Computed values

Within DFT-r2SCAN, a (110)-oriented NbRhAu surface (I4mm, tetragonal) (4.7 Å slab) is found to have a surface energy per unit area of 1.6 J m⁻². Within MS-B86bl, the (110) surface of Zr3Fe (P4/mmm) (9.0 Å film) (remark: doubtful: it includes the strain energy of another functional's geometry) is found to have a surface energy per unit area of 1.6 J m⁻². Within EAM (force field), the (101) surface of Fe3Co2 (P4/mmm) (11.0 Å film) is found to have a surface energy per unit area of 2.0 J m⁻². a (100)-oriented FeSb2O6 surface (P42/mnm, tetragonal) (7.0 Å slab) was studied in DFT-PBEsol, where its surface energy per unit area equals 1.1 J m⁻². The (11-20) surface of Co3PtCu3 (R3m) (5.1 Å film) was studied in EAM (force field), where its surface energy per unit area equals 2.1 J m⁻². Within DFT-r2SCAN, the (100) surface of TiPdNiAu (I-4m2) (7.7 Å film) is found to have a surface energy per unit area of 2.1 J m⁻². a (010)-oriented Ti2NbMo3 surface (Amm2, orthorhombic) (6.5 Å slab) was studied in DFT (LDA) (remark: doubtful: it includes the strain energy of another functional's geometry), where its surface energy per unit area equals 2.9 J m⁻². a (100)-oriented Ta2WB2 surface (P4/mbm, tetragonal) (12.1 Å slab) was studied in PET-OMat-S (machine-learned potential), where its surface energy per unit area equals 3.5 J m⁻². a (010)-oriented LiSrAs surface (Pnma, orthorhombic) (6.7 Å slab) was studied in DFT-HSE06, where its surface energy per unit area equals 0.7 J m⁻². a (100)-oriented NiAuSn3 surface (P21/c, monoclinic) (13.1 Å slab) was studied in DFT-HSE06 (remark: doubtful: it includes the strain energy of another functional's geometry), where its surface energy per unit area equals 0.4 J m⁻². Within HISS, the (100) surface of Fe7Si (I4/mmm) (3.9 Å film) (remark: doubtful: it includes the strain energy of another functional's geometry) is found to have a surface energy per unit area of 1.9 J m⁻². Within PET-OMat-S (machine-learned potential), the (001) surface of MgZnS2 (Pnma) (6.9 Å film) is found to have a surface energy per unit area of 0.3 J m⁻². Within DFT-r2SCAN, a (11-20)-oriented Co2NiAl3 surface (P3m1, trigonal) (6.7 Å slab) (remark: doubtful) is found to have a surface energy per unit area of 1.6 J m⁻². a (110)-oriented BaCuMnSe3 surface (Cmcm, orthorhombic) (11.4 Å slab) was studied in optB88-vdW (remark: doubtful: it includes the strain energy of another functional's geometry), where its surface energy per unit area equals 0.6 J m⁻². a (11-20)-oriented Ta3TiC4 surface (R-3m, rhombohedral) (7.8 Å slab) was studied in optPBE-vdW (remark: doubtful: it includes the strain energy of another functional's geometry), where its surface energy per unit area equals 3.5 J m⁻². a (100)-oriented SrO3 surface (Aea2, orthorhombic) (14.7 Å slab) was studied in DFT-PBEsol, where its surface energy per unit area equals 0.5 J m⁻².